Calculated properties

the aqueous equilibrium [NbCl5(H2O)] + Cl⁻ ⇌ [NbCl6]⁻ + H2O; PBE0-D3(BJ)/SMD//B3LYP-D4 with 12 explicit outer waters (remark: the same calculation in ωB97M-V/SMD missed its lab check; the method's mean absolute error on like measurements is 2.2 log units); log stability constant (log₁₀ K) at 25 °C -6.6
reaction [Ce(H<sub>2</sub>O)<sub>8</sub>]³⁺ + HO<sub>2</sub>⁻ ⇌ [Ce(HO<sub>2</sub>)(H<sub>2</sub>O)<sub>6</sub>]²⁺ + 2 H<sub>2</sub>O in aqueous solution, ligand, in any protonation state: peroxide; ωB97M-V/SMD//B3LYP-D4 with 12 explicit outer waters (remark: this method missed its lab check; the method's mean absolute error on like measurements is 1.8 log units); log stability constant (log₁₀ K) at 25 °C 5.6; ΔG° of reaction at 25 °C -31.9 kJ mol⁻¹
[Cu(H<sub>2</sub>O)<sub>4</sub>]⁺(aq) + C<sub>2</sub>H<sub>2</sub>N<sub>3</sub>⁻(aq) ⇌ [Cu(C<sub>2</sub>H<sub>3</sub>N<sub>3</sub>)(OH)](aq) + 3 H<sub>2</sub>O, ligand, in any protonation state: 1,2,4-triazole; DLPNO-CCSD(T)/CBS//B3LYP-D4 plus ωB97M-V/SMD solvation with no outer waters (remark: the same calculation in ωB97M-V/SMD missed its lab check; the method's mean absolute error on like measurements is 9.5 log units); log stability constant (log₁₀ K) at 25 °C 17.2
ligand exchange reaction [MnCl(H<sub>2</sub>O)<sub>5</sub>]⁺ + Cl⁻ → [MnCl<sub>2</sub>(H<sub>2</sub>O)<sub>4</sub>] + H<sub>2</sub>O in water; PBE0-D3(BJ)/SMD//B3LYP-D4 with no outer waters (remark: the same calculation in ωB97M-V/SMD missed its lab check; the method's mean absolute error on like measurements is 8.8 log units); log stability constant (log₁₀ K) at 25 °C 6.2
[Ag(H<sub>2</sub>O)<sub>4</sub>]⁺(aq) + C<sub>2</sub>H<sub>3</sub>O<sub>2</sub>⁻(aq) ⇌ [Ag(C<sub>2</sub>H<sub>3</sub>O<sub>2</sub>)(H<sub>2</sub>O)<sub>2</sub>](aq) + 2 H<sub>2</sub>O, ligand, in any protonation state: acetate; ωB97M-V/SMD//B3LYP-D4 with 12 explicit outer waters (remark: this method missed its lab check; the method's mean absolute error on like measurements is 1.8 log units); log stability constant (log₁₀ K) at 25 °C 0.0; ΔG° of reaction at 25 °C 0.2 kJ mol⁻¹
the aqueous equilibrium [Co(H2O)6]³⁺ + C5H7O2⁻ ⇌ [Co(C5H7O2)(H2O)4]²⁺ + 2 H2O, ligand, in any protonation state: acetylacetonate; LC-ωPBE-D3(BJ)/SMD//B3LYP-D4 with no outer waters (remark: the same calculation in ωB97M-V/SMD missed its lab check; the method's mean absolute error on like measurements is 8.8 log units; a ligand is largely a radical, so the oxidation state is only formal); log stability constant (log₁₀ K) at 25 °C 38.2
the aqueous equilibrium [HfCl2(H2O)5]²⁺ + Cl⁻ ⇌ [HfCl3(H2O)5]⁺; ωB97M-V/SMD//B3LYP-D4 with 12 explicit outer waters plus a DLPNO-CCSD(T) correction found without them (remark: the same calculation in ωB97M-V/SMD missed its lab check; the method's mean absolute error on like measurements is 2.3 log units); log stability constant (log₁₀ K) at 25 °C -5.6
ligand substitution in water ([Cu(H<sub>2</sub>O)<sub>4</sub>]⁺ + CO<sub>3</sub>²⁻ ⇄ [Cu(CO<sub>3</sub>)(H<sub>2</sub>O)]⁻ + 3 H<sub>2</sub>O), ligand, in any protonation state: carbonate; r²SCAN-D4/SMD//B3LYP-D4 with 12 explicit outer waters (remark: the same calculation in ωB97M-V/SMD missed its lab check; the method's mean absolute error on like measurements is 1.9 log units); log stability constant (log₁₀ K) at 25 °C 7.1
the aqueous equilibrium [Y(H2O)8]³⁺ + C4H4O6²⁻ ⇌ [Y(C4H4O6)(H2O)5]⁺ + 3 H2O, ligand, in any protonation state: L-tartrate; PBE0-D3(BJ)/SMD//B3LYP-D4 with no outer waters (remark: the same calculation in ωB97M-V/SMD missed its lab check; the method's mean absolute error on like measurements is 8.8 log units); log stability constant (log₁₀ K) at 25 °C 12.5
solution-phase equilibrium NO<sub>3</sub>⁻ + [Ni(H<sub>2</sub>O)<sub>6</sub>]²⁺ ⇌ [Ni(NO<sub>3</sub>)(H<sub>2</sub>O)<sub>5</sub>]⁺ + H<sub>2</sub>O (solvent: water), ligand, in any protonation state: nitrate; LC-ωPBE-D3(BJ)/SMD//B3LYP-D4 with no outer waters (remark: the same calculation in ωB97M-V/SMD missed its lab check; the method's mean absolute error on like measurements is 8.8 log units); log stability constant (log₁₀ K) at 25 °C 2.6
aqueous equilibrium [Fe(H2O)6]³⁺ + C10H12N2O8⁴⁻ ⇌ [Fe(C10H12N2O8)(H2O)]⁻ + 5 H2O, ligand, in any protonation state: ethylenediaminetetraacetate; PBE0-D3(BJ)/SMD//B3LYP-D4 with no outer waters (remark: the same calculation in ωB97M-V/SMD missed its lab check; the method's mean absolute error on like measurements is 8.8 log units; a ligand is largely a radical, so the oxidation state is only formal); log stability constant (log₁₀ K) at 25 °C 72.6
the aqueous equilibrium [Ga(H2O)6]³⁺ + HPO4²⁻ ⇌ [Ga(H2PO4)(OH)(H2O)4]⁺ + H2O, ligand, in any protonation state: phosphate; DLPNO-CCSD(T)/CBS//B3LYP-D4 plus ωB97M-V/SMD solvation with no outer waters (remark: the same calculation in ωB97M-V/SMD missed its lab check; the method's mean absolute error on like measurements is 9.5 log units); log stability constant (log₁₀ K) at 25 °C 26.5
solution-phase equilibrium HO<sub>2</sub>⁻ + [Mn(HO<sub>2</sub>)(H<sub>2</sub>O)<sub>5</sub>]²⁺ ⇌ [Mn(HO<sub>2</sub>)<sub>2</sub>(H<sub>2</sub>O)<sub>4</sub>]⁺ + H<sub>2</sub>O (solvent: water), ligand, in any protonation state: peroxide; ωB97M-V/SMD//B3LYP-D4 with 12 explicit outer waters (remark: this method missed its lab check; the method's mean absolute error on like measurements is 1.8 log units; spin-contaminated); log stability constant (log₁₀ K) at 25 °C 8.1; ΔG° of reaction at 25 °C -46.1 kJ mol⁻¹
conversion of aqueous [Cu(H<sub>2</sub>O)<sub>6</sub>]²⁺ to [Cu(C<sub>2</sub>H<sub>4</sub>N<sub>4</sub>)(OH)(H<sub>2</sub>O)<sub>3</sub>]⁺ with uptake of one C<sub>2</sub>H<sub>3</sub>N<sub>4</sub>⁻ and loss of 2 H<sub>2</sub>O, ligand, in any protonation state: 3-amino-1,2,4-triazole; r²SCAN-D4/SMD//B3LYP-D4 with 12 explicit outer waters (remark: the same calculation in ωB97M-V/SMD missed its lab check; the method's mean absolute error on like measurements is 1.9 log units); log stability constant (log₁₀ K) at 25 °C 11.0
conversion of aqueous [Ni(H<sub>2</sub>O)<sub>6</sub>]²⁺ to [Ni(C<sub>2</sub>H<sub>4</sub>NO<sub>2</sub>)(H<sub>2</sub>O)<sub>4</sub>]⁺ with uptake of one C<sub>2</sub>H<sub>4</sub>NO<sub>2</sub>⁻ and loss of 2 H<sub>2</sub>O, ligand, in any protonation state: glycinate; ωB97M-V/SMD//B3LYP-D4 with no outer waters (remark: this method missed its lab check; the method's mean absolute error on like measurements is 8.1 log units); log stability constant (log₁₀ K) at 25 °C 15.3; ΔG° of reaction at 25 °C -87.2 kJ mol⁻¹
the aqueous equilibrium [Ca(H2O)8]²⁺ + C2H4O7P2⁴⁻ ⇌ [Ca(C2H4O7P2)(H2O)4]²⁻ + 4 H2O, ligand, in any protonation state: 1-hydroxyethane-1,1-diphosphonate; r²SCAN-D4/SMD//B3LYP-D4 with 12 explicit outer waters (remark: the same calculation in ωB97M-V/SMD missed its lab check; the method's mean absolute error on like measurements is 1.9 log units); log stability constant (log₁₀ K) at 25 °C 9.3
the aqueous equilibrium [Y(H2O)8]³⁺ + HO2⁻ ⇌ [Y(HO2)(H2O)6]²⁺ + 2 H2O, ligand, in any protonation state: peroxide; PBE0-D3(BJ)/SMD//B3LYP-D4 with no outer waters (remark: the same calculation in ωB97M-V/SMD missed its lab check; the method's mean absolute error on like measurements is 8.8 log units); log stability constant (log₁₀ K) at 25 °C 14.9
displacement of 2 H<sub>2</sub>O from [Zn(H<sub>2</sub>O)<sub>6</sub>]²⁺(aq) by C<sub>2</sub>H<sub>8</sub>N<sub>2</sub>(aq) to form [Zn(C<sub>2</sub>H<sub>8</sub>N<sub>2</sub>)(H<sub>2</sub>O)<sub>4</sub>]²⁺(aq), ligand, in any protonation state: ethylenediamine; PBE0-D3(BJ)/SMD//B3LYP-D4 with 12 explicit outer waters (remark: the same calculation in ωB97M-V/SMD missed its lab check; the method's mean absolute error on like measurements is 2.2 log units; a structure keeps a stray imaginary mode); log stability constant (log₁₀ K) at 25 °C 11.4
complexation reaction [FeF<sub>3</sub>(H<sub>2</sub>O)<sub>3</sub>] + F⁻ ⇌ [FeF<sub>4</sub>(H<sub>2</sub>O)<sub>2</sub>]⁻ + H<sub>2</sub>O in aqueous solution; ωB97M-V/SMD//B3LYP-D4 with 12 explicit outer waters (remark: this method missed its lab check; the method's mean absolute error on like measurements is 1.8 log units); log stability constant (log₁₀ K) at 25 °C 2.2; ΔG° of reaction at 25 °C -12.8 kJ mol⁻¹
reaction [In(H<sub>2</sub>O)<sub>6</sub>]³⁺ + C<sub>2</sub>H<sub>2</sub>N<sub>3</sub>⁻ ⇌ [In(C<sub>2</sub>H<sub>3</sub>N<sub>3</sub>)(OH)(H<sub>2</sub>O)<sub>4</sub>]²⁺ + H<sub>2</sub>O in aqueous solution, ligand, in any protonation state: 1,2,4-triazole; ωB97M-V/SMD//B3LYP-D4 with 12 explicit outer waters (remark: this method missed its lab check; the method's mean absolute error on like measurements is 1.8 log units); log stability constant (log₁₀ K) at 25 °C 8.0; ΔG° of reaction at 25 °C -45.9 kJ mol⁻¹
displacement of 2 H<sub>2</sub>O from [Zn(H<sub>2</sub>O)<sub>6</sub>]²⁺(aq) by C<sub>3</sub>H<sub>10</sub>N<sub>2</sub>(aq) to form [Zn(C<sub>3</sub>H<sub>10</sub>N<sub>2</sub>)(H<sub>2</sub>O)<sub>4</sub>]²⁺(aq), ligand, in any protonation state: 1,3-diaminopropane; PBE0-D3(BJ)/SMD//B3LYP-D4 with 12 explicit outer waters (remark: the same calculation in ωB97M-V/SMD missed its lab check; the method's mean absolute error on like measurements is 2.2 log units); log stability constant (log₁₀ K) at 25 °C 9.5
the aqueous equilibrium [Ru(H2O)6]³⁺ + Br⁻ ⇌ [RuBr(H2O)5]²⁺ + H2O; r²SCAN-D4/SMD//B3LYP-D4 with 12 explicit outer waters (remark: the same calculation in ωB97M-V/SMD missed its lab check; the method's mean absolute error on like measurements is 1.9 log units); log stability constant (log₁₀ K) at 25 °C 1.3
reaction [Ga(H<sub>2</sub>O)<sub>6</sub>]³⁺ + CH<sub>2</sub>N<sub>5</sub>⁻ ⇌ [Ga(CH<sub>3</sub>N<sub>5</sub>)(OH)(H<sub>2</sub>O)<sub>4</sub>]²⁺ + H<sub>2</sub>O in aqueous solution, ligand, in any protonation state: 5-aminotetrazolate; LC-ωPBE-D3(BJ)/SMD//B3LYP-D4 with no outer waters (remark: the same calculation in ωB97M-V/SMD missed its lab check; the method's mean absolute error on like measurements is 8.8 log units); log stability constant (log₁₀ K) at 25 °C 16.7
formation of [Fe(C<sub>5</sub>H<sub>5</sub>N)(H<sub>2</sub>O)<sub>5</sub>]³⁺ from [Fe(H<sub>2</sub>O)<sub>6</sub>]³⁺ and C<sub>5</sub>H<sub>5</sub>N in water with loss of H<sub>2</sub>O, ligand, in any protonation state: pyridine; r²SCAN-D4/SMD//B3LYP-D4 with no outer waters (remark: the same calculation in ωB97M-V/SMD missed its lab check; the method's mean absolute error on like measurements is 8.8 log units); log stability constant (log₁₀ K) at 25 °C 3.6
the aqueous equilibrium [Al(H2O)6]³⁺ + C4H5NO4²⁻ ⇌ [Al(C4H5NO4)(H2O)3]⁺ + 3 H2O, ligand, in any protonation state: iminodiacetate; LC-ωPBE-D3(BJ)/SMD//B3LYP-D4 with no outer waters (remark: the same calculation in ωB97M-V/SMD missed its lab check; the method's mean absolute error on like measurements is 8.8 log units); log stability constant (log₁₀ K) at 25 °C 32.4
the aqueous equilibrium [Ag(H2O)4]⁺ + CH2N5⁻ ⇌ [Ag(CH2N5)(H2O)] + 3 H2O, ligand, in any protonation state: 5-aminotetrazolate; r²SCAN-D4/SMD//B3LYP-D4 with 12 explicit outer waters (remark: the same calculation in ωB97M-V/SMD missed its lab check; the method's mean absolute error on like measurements is 1.9 log units); log stability constant (log₁₀ K) at 25 °C 3.3
aqueous equilibrium [Ce(H2O)9]⁴⁺ + C3H2O4²⁻ ⇌ [Ce(C3H3O4)(OH)(H2O)6]²⁺ + 2 H2O, ligand, in any protonation state: malonate; ωB97M-V/SMD//B3LYP-D4 with no outer waters (remark: this method missed its lab check; the method's mean absolute error on like measurements is 8.1 log units); log stability constant (log₁₀ K) at 25 °C 27.9; ΔG° of reaction at 25 °C -159.1 kJ mol⁻¹
ligand exchange reaction [TiF<sub>3</sub>(H<sub>2</sub>O)<sub>3</sub>]⁺ + F⁻ → [TiF<sub>4</sub>(H<sub>2</sub>O)<sub>2</sub>] + H<sub>2</sub>O in water; r²SCAN-D4/SMD//B3LYP-D4 with no outer waters (remark: the same calculation in ωB97M-V/SMD missed its lab check; the method's mean absolute error on like measurements is 8.8 log units); log stability constant (log₁₀ K) at 25 °C 27.3
[Cu(H<sub>2</sub>O)<sub>6</sub>]²⁺(aq) + Br⁻(aq) ⇌ [CuBr(H<sub>2</sub>O)<sub>4</sub>]⁺(aq) + 2 H<sub>2</sub>O; ωB97M-V/SMD//B3LYP-D4 with 12 explicit outer waters (remark: this method missed its lab check; the method's mean absolute error on like measurements is 1.8 log units); log stability constant (log₁₀ K) at 25 °C 1.2; ΔG° of reaction at 25 °C -7.0 kJ mol⁻¹
aqueous equilibrium [Ce(H2O)9]⁴⁺ + HO2⁻ ⇌ [Ce(HO2)(H2O)7]³⁺ + 2 H2O, ligand, in any protonation state: peroxide; PBE0-D3(BJ)/SMD//B3LYP-D4 with no outer waters (remark: the same calculation in ωB97M-V/SMD missed its lab check; the method's mean absolute error on like measurements is 8.8 log units); log stability constant (log₁₀ K) at 25 °C 33.1
solution-phase equilibrium H<sub>2</sub>PO<sub>4</sub>⁻ + [In(H<sub>2</sub>PO<sub>4</sub>)(H<sub>2</sub>O)<sub>5</sub>]²⁺ ⇌ [In(H<sub>2</sub>PO<sub>4</sub>)<sub>2</sub>(H<sub>2</sub>O)<sub>4</sub>]⁺ + H<sub>2</sub>O (solvent: water), ligand, in any protonation state: phosphate; PBE0-D3(BJ)/SMD//B3LYP-D4 with no outer waters (remark: the same calculation in ωB97M-V/SMD missed its lab check; the method's mean absolute error on like measurements is 8.8 log units); log stability constant (log₁₀ K) at 25 °C 8.5
formation of [Cu(C<sub>7</sub>H<sub>6</sub>N<sub>2</sub>)(H<sub>2</sub>O)<sub>2</sub>]⁺ from [Cu(H<sub>2</sub>O)<sub>4</sub>]⁺ and C<sub>7</sub>H<sub>6</sub>N<sub>2</sub> in water with loss of 2 H<sub>2</sub>O, ligand, in any protonation state: benzimidazole; ωB97M-V/C-PCM//B3LYP-D4 with no outer waters (remark: the same calculation in ωB97M-V/SMD missed its lab check); log stability constant (log₁₀ K) at 25 °C 6.7